Calculated properties

SevenNet-l3i5 (machine-learned potential) predicts that monoclinic ordered InP0.5As0.5 (Pm, monoclinic) (+1% (001) biaxial strain, out-of-plane dimension fixed) has a strain energy of 2.121 meV atom⁻¹ and an average in-plane normal stress (+ tensile, − compressive) of 1.181 GPa.
MACE-MPA-0 (machine-learned potential) predicts that tetragonal Hf2NbO8Zr (P-4m2, tetragonal) (+0.75% uniaxial strain parallel to [110]) has a strain energy of 0.833 meV atom⁻¹ and a σ_uniaxial (tensile > 0) of 3.130 GPa.
MACE-MPA-0 (machine-learned potential) predicts that Fe3Ni5Zn2 (P4/mmm) (+2.25% shear strain between [100] and [001]) has a strain energy of 2.021 meV atom⁻¹ and a stress in shear of 2.442 GPa.
SevenNet-l3i5 (machine-learned potential) gives trigonal Al2GaN3 (P-3m1, trigonal) (ε_biax = +1.2% in the (0001) plane) a strain energy of 4.967 meV atom⁻¹ and an average in-plane normal stress (+ tensile, − compressive) of 7.248 GPa.
SevenNet-l3i5 (machine-learned potential) predicts that Ni8As6BiSb (Fmm2) (-3% uniaxial strain along [001]) has a strain energy of 3.317 meV atom⁻¹ and a σ_uniaxial (tensile > 0) of -2.298 GPa.
PBE+D3 gives CuGaS2 (P3m1) (-2% biaxial strain in the (0001) plane) a strain energy of 7.205 meV atom⁻¹ and an average in-plane normal stress (+ tensile, − compressive) of -3.062 GPa.
Stillinger-Weber (force field) gives Hg4TeSe3 (P-43m) (+2% biaxial strain in the (001) plane) a strain energy of 4.101 meV atom⁻¹ and an average in-plane normal stress (+ tensile, − compressive) of 1.097 GPa.
PET-MAD-S 1.6 (machine-learned potential) predicts that tetragonal CuTi (P4/nmm, tetragonal) (ε_biax = -3% in the (001) plane) has a strain energy of 13.79 meV atom⁻¹ and an average in-plane normal stress (+ tensile, − compressive) of -4.903 GPa.
PBEsol gives ZrTiO4 (Cmmm) (+3% uniaxial strain along [001]) a strain energy of 10.42 meV atom⁻¹ and a σ_uniaxial (tensile > 0) of 9.658 GPa.
PBE predicts that rhombohedral B2HgO6Sr2 (R-3m, rhombohedral) (-3% (0001) biaxial strain, out-of-plane dimension fixed) has a strain energy of 21.85 meV atom⁻¹ and an average in-plane normal stress (+ tensile, − compressive) of -9.196 GPa.
PBE predicts that L10 PtZn (ε_biax = -3.6% in the (001) plane) (remark: doubtful) has a strain energy of 23.57 meV atom⁻¹.
PBEsol gives triclinic In2O5P (P-1, triclinic) (ε_biax = -1% in the (001) plane) a strain energy of 1.893 meV atom⁻¹ and an average in-plane normal stress (+ tensile, − compressive) of -2.125 GPa.
PET-MAD-S 1.6 (machine-learned potential) predicts that monoclinic ordered Si0.5Ge0.125Sn0.375 (Cm, monoclinic) (+1% uniaxial strain parallel to [100]) has a strain energy of 0.793 meV atom⁻¹ and a σ_uniaxial (tensile > 0) of 0.963 GPa.
PET-OMat-S (machine-learned potential) predicts that orthorhombic FeO6Pb2Ta (Pmm2, orthorhombic) (ε_biax = +1% in the (010) plane) (remark: not the ground state) has a strain energy of 1.798 meV atom⁻¹ and an average in-plane normal stress (+ tensile, − compressive) of 2.018 GPa.
r2SCAN predicts that SnC (R3m) (+1.5% biaxial strain in the (0001) plane, other dimensions held) (remark: doubtful: it includes the strain energy of another functional's geometry) has a strain energy of 16.46 meV atom⁻¹.
rigid-ion Morse (force field) predicts that cubic Al4MgO8Zn (F-43m, cubic) (ε_biax = +0.75% in the (111) plane) has a strain energy of 1.376 meV atom⁻¹ and an average in-plane normal stress (+ tensile, − compressive) of 3.116 GPa.